Simulation summary

ZnCdO$_2$ (P$\bar{4}$m2, #115), +0.75% uniaxial strain along [100]
functional: revPBE+D3
mean atomic volume: 15 Å3/atom

PtPN$_3$ (Amm2, #38)
functional: DFT-PBEsol
mean atomic volume: 15 Å3/atom